First-principles data

We ran ωB97M-V/SMD//B3LYP-D4 on the transition state in the aqueous cleavage of the Si-O bond of Si(CH3)2(OH)-OH (a cluster model of a low-k organosilicate) by HF with H3O⁺ (3 further explicit waters, etchant at 1 mol/L, its parts already together, direct path with no adduct; at this point: Si-F forms, Si-O breaks and 3 H transfers) and found that its Si–O(leaving group) Wiberg bond index is 0.49, its IAO net charge q(Si) of the central atom is 1.70 e, its net atomic charge of the leaving O from IAO population analysis is -0.71 e and its Wiberg bond order (WBO) of the forming silicon–fluorine bond is 0.17.
When the fourth transition state in the aqueous cleavage of the Si-O bond of Si(OSiH3)3-OH (a cluster model of SiO2) by HF with H3PO4 (3 further explicit waters, etchant at 1 mol/L, its parts already together, associative path; at this point: Si-O breaks) is calculated with ωB97M-V/SMD//B3LYP-D4, the Si–O(leaving group) Wiberg bond index is 0.22, the IAO net charge q(Si) of the central atom is 1.94 e and the net atomic charge of the leaving O from IAO population analysis is -0.70 e.
When the first intermediate in the aqueous cleavage of the Si-O bond of Si(OH)3-OB(OH)2 (a cluster model of borosilicate glass) by HF (3 further explicit waters, etchant at 1 mol/L, associative path; at this point: adduct) is calculated with ωB97M-V/SMD//B3LYP-D4, the Si–O(leaving group) Wiberg bond index is 0.53, the IAO net charge q(Si) of the central atom is 1.92 e, the net atomic charge of the leaving O from IAO population analysis is -0.88 e and the Wiberg bond index of the newly formed Si–F bond is 0.48.
When the transition state in the aqueous cleavage of the Si-O bond of Si(CH3)3-OSiH3 (a cluster model of a low-k organosilicate) by water (helped by NH3) (3 further explicit waters, etchant at 1 mol/L, direct path with no adduct; at this point: Si-O forms, Si-O breaks and H transfer) is calculated with ωB97M-V/SMD//B3LYP-D4, the Si–O(leaving group) Wiberg bond index is 0.44, the IAO net charge q(Si) of the central atom is 1.49 e, the net atomic charge of the leaving O from IAO population analysis is -1.00 e and the Wiberg bond order (WBO) of the forming silicon–oxygen bond is 0.35.
When the transition state in the aqueous cleavage of the Si-O bond of Si(CH3)2(OH)-OSi(OH)3 (a cluster model of a low-k organosilicate) by H3PO4 (3 further explicit waters, etchant at 1 mol/L, direct path with no adduct; at this point: Si-O forms, Si-O breaks and 2 H transfers) is calculated with ωB97M-V/SMD//B3LYP-D4, the Si–O(leaving group) Wiberg bond index is 0.40, the IAO net charge q(Si) of the central atom is 1.66 e, the net atomic charge of the leaving O from IAO population analysis is -0.94 e and the Wiberg bond order (WBO) of the forming silicon–oxygen bond is 0.39.
When the second transition state in the aqueous cleavage of the Si-O bond of Si(OSiH3)3-OH (a cluster model of SiO2) by HF with HCl (3 further explicit waters, etchant at 1 mol/L, its parts already together, associative path; at this point: H transfer) is calculated with ωB97M-V/SMD//B3LYP-D4, the Si–O(leaving group) Wiberg bond index is 0.66, the IAO net charge q(Si) of the central atom is 1.91 e and the net atomic charge of the leaving O from IAO population analysis is -0.84 e.
We ran ωB97M-V/SMD//B3LYP-D4 on the aqueous species Si(CH3)(OH)2–OH (before any attack on the bond shown by the dash) and found that its Si–O(leaving group) Wiberg bond index is 0.75, its IAO net charge q(Si) of the central atom is 1.86 e, its net atomic charge of the leaving O from IAO population analysis is -0.92 e, its HOMO level is -11.130 eV and its orbital energy of the possibly diffuse LUMO is 0.699 eV.
We ran ωB97M-V/SMD//B3LYP-D4 on INT2 for Si–O bond cleavage in Si(OH)F2-OSiH3 (SiO2 cluster model) by aqueous HF2⁻ (3 further explicit waters, etchant at 1 mol/L, associative path; at this point: adduct) and found that its Si–O(leaving group) Wiberg bond index is 0.49, its IAO net charge q(Si) of the central atom is 1.95 e and its net atomic charge of the leaving O from IAO population analysis is -0.98 e.
When the first intermediate in the aqueous cleavage of the Si-O bond of Si(CH3)(OH)2-OSi(OH)3 (a cluster model of a low-k organosilicate) by HF2⁻ (3 further explicit waters, etchant at 1 mol/L, associative path; at this point: adduct) is calculated with ωB97M-V/SMD//B3LYP-D4, the Si–O(leaving group) Wiberg bond index is 0.67, the IAO net charge q(Si) of the central atom is 1.81 e, the net atomic charge of the leaving O from IAO population analysis is -1.02 e and the Wiberg bond index of the newly formed Si–F bond is 0.40.
We ran ωB97M-V/SMD//B3LYP-D4 on the intermediate in the aqueous cleavage of the Si-O bond of Si(OH)2F-OSiH3 (a cluster model of SiO2) by F⁻ (3 further explicit waters, etchant at 1 mol/L, associative path; at this point: adduct) and found that its Si–O(leaving group) Wiberg bond index is 0.66, its IAO net charge q(Si) of the central atom is 1.94 e and its net atomic charge of the leaving O from IAO population analysis is -1.03 e.
When the first transition state in the aqueous cleavage of the Si-O bond of Si(OH)3-OZr(OH)3 (a cluster model of a silicate of Zr) by water (3 further explicit waters, in pure water, associative path; at this point: Si-O forms and H transfer) is calculated with ωB97M-V/SMD//B3LYP-D4, the Si–O(leaving group) Wiberg bond index is 0.61, the IAO net charge q(Si) of the central atom is 1.88 e, the net atomic charge of the leaving O from IAO population analysis is -0.86 e and the Wiberg bond order (WBO) of the forming silicon–oxygen bond is 0.41.
When the second transition state in the aqueous cleavage of the Si-O bond of Si(OH)3-OPO(OH)2 (a cluster model of phosphosilicate glass) by HF (3 further explicit waters, etchant at 1 mol/L, associative path; at this point: Si-O breaks) is calculated with ωB97M-V/SMD//B3LYP-D4, the Si–O(leaving group) Wiberg bond index is 0.20, the IAO net charge q(Si) of the central atom is 1.97 e and the net atomic charge of the leaving O from IAO population analysis is -1.00 e.
When the fourth transition state in the aqueous cleavage of the Si-O bond of Si(OH)3-OAl(OH)3⁻ (a cluster model of a silicate of Al) by HF with H3O⁺ (3 further explicit waters, etchant at 1 mol/L, its parts already together, associative path; at this point: H transfer) is calculated with ωB97M-V/SMD//B3LYP-D4, the Si–O(leaving group) Wiberg bond index is 0.44, the IAO net charge q(Si) of the central atom is 1.93 e and the net atomic charge of the leaving O from IAO population analysis is -0.88 e.
When the fifth transition state in the aqueous cleavage of the Si-O bond of SiF3-OSi(NH2)3 (a cluster model of silicon oxynitride) by HF2⁻ (3 further explicit waters, etchant at 1 mol/L, associative path; at this point: Si-F forms) is calculated with ωB97M-V/SMD//B3LYP-D4, the Si–O(leaving group) Wiberg bond index is 0.64, the IAO net charge q(Si) of the central atom is 2.02 e, the net atomic charge of the leaving O from IAO population analysis is -1.02 e and the Wiberg bond order (WBO) of the forming silicon–fluorine bond is 0.08.
When the fourth transition state in the aqueous cleavage of the Si-O bond of Si(OH)3-OGa(OH)2(H2O) (a cluster model of a silicate of Ga) by HF with H3O⁺ (3 further explicit waters, etchant at 1 mol/L, its parts already together, associative path; at this point: H transfer) is calculated with ωB97M-V/SMD//B3LYP-D4, the Si–O(leaving group) Wiberg bond index is 0.45, the IAO net charge q(Si) of the central atom is 1.94 e and the net atomic charge of the leaving O from IAO population analysis is -0.83 e.
When the second transition state in the aqueous cleavage of the Si-O bond of Si(C2H5)(OH)2-OSiH3 (a cluster model of a low-k film or a silane's monolayer) by F⁻ (3 further explicit waters, etchant at 1 mol/L, associative path; at this point: Si-O breaks) is calculated with ωB97M-V/SMD//B3LYP-D4, the Si–O(leaving group) Wiberg bond index is 0.23, the IAO net charge q(Si) of the central atom is 1.82 e and the net atomic charge of the leaving O from IAO population analysis is -1.03 e.
We ran ωB97M-V/SMD//B3LYP-D4 on the second transition state in the aqueous cleavage of the Si-O bond of Si-OH at a corner of the cube Si8O12, whose other corners bear H (a cluster model of SiO2) by HF (3 further explicit waters, etchant at 1 mol/L, associative path; at this point: Si-O breaks) and found that its Si–O(leaving group) Wiberg bond index is 0.25, its IAO net charge q(Si) of the central atom is 1.97 e and its net atomic charge of the leaving O from IAO population analysis is -0.74 e.
When the first transition state in the aqueous cleavage of the Si-O bond of C8H24O4Si4 (SMILES C[Si]1(C)O[Si](C)(C)O[Si:1](C)(C)[O:2][Si](C)(C)O1, between its mapped atoms) by acid hydrolysis with H3O⁺ (3 further explicit waters, etchant at 1 mol/L, associative path; at this point: Si-O forms and H transfer) is calculated with ωB97M-V/SMD//B3LYP-D4 (remark: a structure keeps a stray imaginary mode), the Si–O(leaving group) Wiberg bond index is 0.45, the IAO net charge q(Si) of the central atom is 1.65 e, the net atomic charge of the leaving O from IAO population analysis is -0.83 e and the Wiberg bond order (WBO) of the forming silicon–oxygen bond is 0.20.
We ran ωB97M-V/SMD//B3LYP-D4 on the intermediate in the aqueous cleavage of the Si-O bond of SiF3-OSiF3 (a cluster model of SiO2) by OH⁻ (3 further explicit waters, etchant at 1 mol/L, associative path; at this point: adduct) and found that its Si–O(leaving group) Wiberg bond index is 0.59, its IAO net charge q(Si) of the central atom is 2.01 e and its net atomic charge of the leaving O from IAO population analysis is -1.03 e.
When the first intermediate in the aqueous cleavage of the Si-O bond of Si(OCH3)2(CH2OC(O)(CH2CH2CH3))-OCH3 by acid hydrolysis with H3O⁺ (3 further explicit waters, etchant at 1 mol/L, associative path; at this point: adduct) is calculated with ωB97M-V/SMD//B3LYP-D4, the Si–O(leaving group) Wiberg bond index is 0.74, the IAO net charge q(Si) of the central atom is 1.74 e and the net atomic charge of the leaving O from IAO population analysis is -0.75 e.
When the intermediate in the aqueous cleavage of the Si-O bond of Si(OH)2-O in the ring Si(OH)2O(Si(OH)2O)2 (a cluster model of strained SiO2) by F⁻ (3 further explicit waters, etchant at 1 mol/L, associative path; at this point: adduct) is calculated with ωB97M-V/SMD//B3LYP-D4, the Si–O(leaving group) Wiberg bond index is 0.65, the IAO net charge q(Si) of the central atom is 1.91 e, the net atomic charge of the leaving O from IAO population analysis is -1.03 e and the Wiberg bond index of the newly formed Si–F bond is 0.48.
We ran ωB97M-V/SMD//B3LYP-D4 on the second transition state in the aqueous cleavage of the Si-O bond of SiH-O at a corner of the cage Si4O6, whose other corners bear H (a cluster model of hydrogen silsesquioxane) by OH⁻ (3 further explicit waters, etchant at 1 mol/L, associative path; at this point: 2 H transfers) and found that its Si–O(leaving group) Wiberg bond index is 0.55, its IAO net charge q(Si) of the central atom is 1.59 e and its net atomic charge of the leaving O from IAO population analysis is -1.04 e.
We ran ωB97M-V/SMD//B3LYP-D4 on the first transition state encountered when H3PO4 and H3O⁺ jointly cleave the Si-O bond of Si(OSiH3)F2-OSiH3 (a cluster representing SiO2) in aqueous solution (3 further explicit waters, etchant at 1 mol/L, its parts already together, associative path; at this point: Si-O forms) and found that its Si–O(leaving group) Wiberg bond index is 0.75, its IAO net charge q(Si) of the central atom is 2.00 e, its net atomic charge of the leaving O from IAO population analysis is -1.01 e and its Wiberg bond order (WBO) of the forming silicon–oxygen bond is 0.21.
When the intermediate in the aqueous cleavage of the Si-O bond of Si(OH)3-OC2H5 (a cluster model of deposited SiO2) by F⁻ (3 further explicit waters, etchant at 1 mol/L, associative path; at this point: adduct) is calculated with ωB97M-V/SMD//B3LYP-D4, the Si–O(leaving group) Wiberg bond index is 0.52, the IAO net charge q(Si) of the central atom is 1.89 e, the net atomic charge of the leaving O from IAO population analysis is -0.72 e and the Wiberg bond index of the newly formed Si–F bond is 0.47.